Computed values

crystal  symmetry  system  functional  result
CsCuCo2Cl8  R-3, no. 148  -  r2SCAN+U+rVV10  calculated smallest direct gap 0.45 eV
Ca3Pd4Ga2  C2/m, no. 12  -  r²SCAN  n(Pd 4d) per atom summed over filled states 9.5; EF-referenced center of mass of the occupied Pd 4d partial DOS -3.19 eV; n(Ga 4s) per atom summed over filled states 1.4; EF-referenced center of mass of the occupied Ga 4s partial DOS -6.49 eV; n(Ga 4p) per atom summed over filled states 2.5; EF-referenced center of mass of the occupied Ga 4p partial DOS -2.65 eV
AgCdPuO5  C2/c, no. 15  -  r2SCAN+U  n(Pu 5f) per atom summed over filled states 4.8; occupied Pu 5f band centre relative to the VBM -2.55 eV; n(O 2p) per atom summed over filled states 4.6; occupied O 2p band centre relative to the VBM -3.00 eV
LaMgNi2Zn2  P-3m1  -  r²SCAN  imaginary part of the interband dielectric function at 0.5 eV 68; imaginary part of the interband dielectric function at 0.75 eV 56; imaginary part of the interband dielectric function at 1 eV 43; imaginary part of the interband dielectric function at 1.25 eV 34; imaginary part of the interband dielectric function at 1.5 eV 28; imaginary part of the interband dielectric function at 2 eV 17
AgPt2S3  P-3m1, no. 164  -  HSE06  calculated smallest direct gap 1.24 eV; calculated E_gap with SO coupling 0.87 eV; calculated minimum vertical band gap in the presence of SOC 1.05 eV
EuYbH2I2  P4mm, no. 99  -  r2SCAN+rVV10  me* 0.39 m₀
Sc3Ru2PdSn3  P-62m, no. 189  ruthenium-99 Mössbauer spectra  r²SCAN  isomer shift at Ru nuclei with respect to a metallic Ru absorber -0.31 mm/s; quadrupole coupling eQV_zz at the Ru site 0.83 mm/s; zz component of the Ru electric-field-gradient tensor in its principal axis system 10.7 ×10²¹ V/m²; electric field gradient asymmetry η at the ruthenium nucleus 0.00
yttrium oxynitrate  Pcca, no. 54  -  r2SCAN+rVV10  elastic constant C44 28.3 GPa; elastic constant C55 52.3 GPa; elastic constant C66 43.8 GPa